Within LDA, tetragonal BaAuZn2Ga (space group I4mm) is found to have a density of states within about 0.4 eV of the Fermi energy of 0.479 states/eV per atom.
Within TASK, the neutral O interstitial in monoclinic Zr3TiMoC5 (space group Cm) (30-atom supercell) (remark: doubtful: the cells may differ in a second way, such as a distortion that only some of them made, so their differences needn't come from the stated change) is found to have a density of states within about 0.4 eV of the Fermi energy of 0.148 states/eV per atom.
Ca9Mg9Pd16Au2Si18 (space group C2/m) (far pair) was studied in r2SCAN, where its density of states within about 0.4 eV of the Fermi energy equals 0.389 states/eV per atom.
orthorhombic Au4ZnGe (space group Fddd) was studied in PBEsol, where its density of states within about 0.4 eV of the Fermi energy equals 0.367 states/eV per atom.
CrSb3Se6S2 (space group C2/m) was studied in rev-vdW-DF2, where its density of states within about 0.4 eV of the Fermi energy equals 0.340 states/eV per atom, its spin polarization near EF equals -0.36 %, its maximum site-projected spin moment equals 2.289 μB and its CrSb3S8–CrSb3Se8 mixing energy (R-3m endmembers as reference) equals 1.890 meV atom⁻¹.
Si substituting for Sn in BiGaSnTe (space group R3m) (1 in 7) was studied in r2SCAN+D3(BJ), where its density of states within about 0.4 eV of the Fermi energy equals 0.070 states/eV per atom.
Within HSE06, Mn substituting for Ni in Fe2NiZnN (space group P4/mmm) (16.7% Mn) is found to have a density of states within about 0.4 eV of the Fermi energy of 0.174 states/eV per atom, a spin polarization near EF of -24.11 %, a total magnetization of the cell of 36.02 μB and a maximum site-projected spin moment of 3.648 μB.
Zr replacing Sc (8-fold site) in hexagonal Sc5Si3 (space group P63/mcm) (site fraction 1/30) was studied in MS1, where its density of states within about 0.4 eV of the Fermi energy equals 0.588 states/eV per atom.
Neutral antisite Mg on the Zn sublattice in rhombohedral Mg5Zn (space group R32) (48-atom supercell) was studied in PBEsol (remark: doubtful), where its density of states within about 0.4 eV of the Fermi energy equals 0.340 states/eV per atom.
ScPt2Zn (space group P63/mmc) was studied in HSE06, where its density of states within about 0.4 eV of the Fermi energy equals 0.336 states/eV per atom.
Pb replacing Al in B2 IrAl (3.12% Pb doping) was studied in PBEsol, where its density of states within about 0.4 eV of the Fermi energy equals 0.426 states/eV per atom.
Si replacing Ga in trigonal PtAuGa2 (space group P-3m1) (8.33% Si doping) was studied in HSE06, where its density of states within about 0.4 eV of the Fermi energy equals 0.304 states/eV per atom.
monoclinic SrZn3 (space group C2/m) was studied in r2SCAN+D3(BJ), where its density of states within about 0.4 eV of the Fermi energy equals 0.443 states/eV per atom.
Within PBEsol, the neutral Sb vacancy (4-fold site) in tetragonal Ba2ScPd4Sb3 (space group P-4m2) (30-atom supercell) is found to have a density of states within about 0.4 eV of the Fermi energy of 0.632 states/eV per atom.
The neutral W vacancy (site 3 of 3) in monoclinic W3VS5Se3 (space group Pm) (24-atom supercell) was studied in rev-vdW-DF2, where its density of states within about 0.4 eV of the Fermi energy equals 0.414 states/eV per atom.
A neutral H interstitial in Sc4O5 (space group I4/m) (36-atom cell) was studied in r2SCAN+D3(BJ)-ATM, where its density of states within about 0.4 eV of the Fermi energy equals 0.292 states/eV per atom.